Computed values

Calculations on NaTlZnS2 in C2/m, #12 with PET-OMAD-S+D3(BJ) (machine-learned potential) yield a lowest optical-branch frequency at the BZ center (negative for an imaginary mode) of 36.00 cm⁻¹.

Calculations on Lu3C in Immm, #71 with HSE06 yield a lowest optical-branch frequency at the BZ center (negative for an imaginary mode) of 94.17 cm⁻¹.

With PBEsol, we obtain for LiBaTlSb2 in I-4m2, #119 an atomic volume of 30 Å^3/atom.

With WC, we obtain for ReRh2 in Cmcm, #63 (+2% biaxial strain in the (010) plane, other dimensions held) a N(E) within ~0.2 eV of E_F of 0.685 states/eV per atom.

Calculations on CsRbAl2S4 in C2 (-3% uniaxial strain along [010], other dimensions held) with PBEsol yield a static ε_r of 8.

Calculations on ZrV3C4 in Pm-3m, #221 (on the lattice of TaV3C4) with PBEsol yield a mean NN distance of 2.111 Å and an average distance from the Zr site to its 6 nearest neighbors of 2.111 Å.

Calculations on Al4PAs3 in Pmm2, #25 with r2SCAN+D3(BJ) yield an effective mass of electrons of 0.30 mₑ.

With HSE06, we obtain for HfNiBi in F-43m, #216 (+3% biaxial strain in the (110) plane) an atomic volume of 20 Å^3/atom.

With r2SCAN, we obtain for ZrSnO4 in Cmmm an atomic volume of 13 Å^3/atom.

Calculations on CaTi2N3 in Immm with PBEsol yield an electrical resistivity at 300 K of 40 uOhm cm.

With PBEsol, we obtain for Rb2InBiBrCl5 in P1, #1 an atomic volume of 35 Å^3/atom.

Calculations on IrNiSn4 in R-3m, #166 with BEEF-vdW yield an atomic volume of 22 Å^3/atom.